Calculated properties

When the reaction O-H* + Ru(EtCp)2 → O-Ru(EtCp)* + EtCpH (Ru(EtCp)2 = bis(ethylcyclopentadienyl)ruthenium) on monoclinic HfO2(-111) hydroxylated to 2.3 OH/nm² at terminal sites and 2.3 OH/nm² at bridging sites (1.31 nm² supercell, gas pressure 10 Pa) is calculated with transition-state theory on optB88-vdW//r2SCAN+rVV10 (remark: r2SCAN+rVV10 missed its lab check on sticking probabilities; an upper limit), the log10 of the net rate per site in s⁻¹, ignoring competing reactions (150 °C) is -12.2, the log10 of the net rate per site in s⁻¹, ignoring competing reactions (250 °C) is -8.9, the log10 of the net rate per site in s⁻¹, ignoring competing reactions (350 °C) is -7.0 and the log10 of the net rate per site in s⁻¹, ignoring competing reactions (450 °C) is -5.9.